Calculated properties

a learned potential, quasi-harmonic to first order, on a structure that the potential relaxed and DFT didn't predicts that Mg2Ir5B2As in P4/mbm has a mean linear thermal expansion at 300 K by a learned potential of 8.7 10⁻⁶/K, a mean linear thermal expansion from 300 to 1000 K by a learned potential of 9.4 10⁻⁶/K, a mean Grüneisen parameter at 300 K by a learned potential of 2.13, a thermal pressure coefficient at 300 K by a learned potential of 5.95 MPa/K, a thermal expansion along a at 300 K by a learned potential of 4.9 10⁻⁶/K and a thermal expansion along b at 300 K by a learned potential of 4.9 10⁻⁶/K. a learned potential, quasi-harmonic to first order, on a structure that the potential relaxed and DFT didn't gives holmium niobate in C2/c a mean linear thermal expansion at 300 K by a learned potential of 7.9 10⁻⁶/K, a mean linear thermal expansion from 300 to 1000 K by a learned potential of 9.1 10⁻⁶/K, a mean Grüneisen parameter at 300 K by a learned potential of 1.44 and a thermal pressure coefficient at 300 K by a learned potential of 3.74 MPa/K. PET-OMAD, quasi-harmonic to first order (on a structure that the potential relaxed and DFT didn't) gives Zr2PN in P6_3/mmc a mean linear thermal expansion at 300 K by a learned potential of 8.3 10⁻⁶/K, a mean linear thermal expansion from 300 to 1000 K by a learned potential of 9.4 10⁻⁶/K, a mean Grüneisen parameter at 300 K by a learned potential of 1.81, a thermal expansion along a at 300 K by a learned potential of 4.4 10⁻⁶/K, a thermal expansion along b at 300 K by a learned potential of 4.4 10⁻⁶/K and a thermal expansion along c at 300 K by a learned potential of 16.1 10⁻⁶/K. a learned potential, quasi-harmonic to first order, on a structure that the potential relaxed and DFT didn't predicts that YBe4Al4P8 in P-3m1 has a mean linear thermal expansion at 300 K by a learned potential of 5.3 10⁻⁶/K, a mean linear thermal expansion from 300 to 1000 K by a learned potential of 6.8 10⁻⁶/K, a mean Grüneisen parameter at 300 K by a learned potential of 0.76, a thermal pressure coefficient at 300 K by a learned potential of 1.43 MPa/K, a thermal expansion along a at 300 K by a learned potential of 4.9 10⁻⁶/K and a thermal expansion along b at 300 K by a learned potential of 4.9 10⁻⁶/K.